DFT results

## Sr5Zn2 (space group C2/c)
r2SCAN meta-GGA results
shortest Sr–Zn distance: 3.27 Å

## rhombohedral SrMgAg₄In₂ (space group R-3m)
r2SCAN meta-GGA results
shortest Mg–Ag distance: 2.70 Å
shortest Ag–In distance: 2.79 Å
shortest Sr–Ag distance: 3.33 Å

## tetragonal Li₂BeBr₄ (space group I-42m)
r2SCAN+rVV10 results
shortest Be–Br distance: 2.20 Å
shortest Li–Br distance: 2.53 Å

## Ag5Ga3 (space group Immm)
r2SCAN meta-GGA results
shortest Ag–Ga distance: 2.69 Å